Calculated properties

Within PBEsol, neutral sulfur on the selenium site (S_Se) in tetragonal Cd₂SSe (space group P-4m2, no. 115) (32-atom host supercell, chemical potentials taken from the elemental phases) (remark: doubtful: it includes the strain energy of another functional's geometry) is found to have an E_f of -0.1 eV.
Within PET-OMAD-S (machine-learned potential), a neutral hafnium vacancy (V_Hf) in rhombohedral HfZrCN (space group R3m, no. 160) (28-atom host supercell, chemical potentials taken from the elemental phases) is found to have an E_f of 6.0 eV.